DFT results

At the DFT (PBEsol) level, Al$_4$PAsSb$_2$ in Cm (-3% uniaxial strain along [001]) shows a mean electron effective mass of 0.37 electron masses.